* HfZr4CN4 in Imm2, (010) slab, 6.8 Å thin film: HSE06 theoretical electronic band gap 0.0 eV
* Fe4Co3Pd in I4/mmm, (100) surface, 5.8 Å film: HISS theoretical electronic band gap 0.0 eV
* SrAu5Ga in I-4m2, (100) slab, 3.6 Å thin film: HSE06 theoretical electronic band gap 0.0 eV
* V2AuS4 in Imm2, (110) slab, 9.2 Å thin film: HSE12s theoretical electronic band gap 0.0 eV